First-principles data

crystal, case, method, remark, (+2/+1) defect level above EV of β-Ga2O3 [eV]
an O vacancy near the interface of amorphous Al2O3 on β-Ga2O3(-201), 1.4 Å into the amorphous Al2O3 from interface 1, TASK, one site in one model; a metastable level in HSE06; a lower structure may be missing; the same calculation in HSE06 missed its lab check, 3.59